Simulation summary

Within rev-vdW-DF2, the band of the O-H stretch of hydrogen-bonded OH bonded to Si (one mode per cell) at the reacting site after the step O-H* + HfCp2Cl2 → O-Hf(C5H5)2Cl* + HCl on alpha-cristobalite SiO2 (101) surface carrying 4.9 × 10¹⁴ single silanols/cm² (computational cell 1.6 nm² in area) (remark: not checked against measurements; the product may have lower forms) is found to have an integrated IR absorption intensity per cell, polarised along the surface normal of 170 km/mol.

Within r2SCAN, Ba at the Hf position neighboring Sr at the Hf position (Ba_Hf–Sr_Hf) in monoclinic HfO2 [P21/c, No. 14] (charge state -2, at the O site coordinated by 3 Hf at 2.04–2.14 Å) (remark: such values missed their lab check) is found to have an O 1s XPS binding energy shift from the pristine host (initial-state approximation, one atom 1.4 Å away from the defect center) of 1.91 eV, an O 1s XPS binding energy shift from the pristine host (initial-state approximation, one atom 2.5 Å away from the defect center) of -1.44 eV, an O 1s binding energy shift from the defect-free crystal in the initial-state approximation, for one atom 2.7 Å from the defect centre (lower value of 2 site types at this distance) of -0.71 eV, an initial-state chemical shift of the oxygen 1s binding energy, referenced to the perfect lattice, for the atom with the higher value of 2 distinct kinds lying 2.7 Å from the centre of the defect of 2.55 eV, an O 1s binding energy shift from the defect-free crystal in the initial-state approximation, for one atom 2.8 Å from the defect centre (lower value of 2 site types at this distance) of -0.85 eV and an initial-state chemical shift of the oxygen 1s binding energy, referenced to the perfect lattice, for the atom with the higher value of 2 distinct kinds lying 2.8 Å from the centre of the defect of -0.63 eV.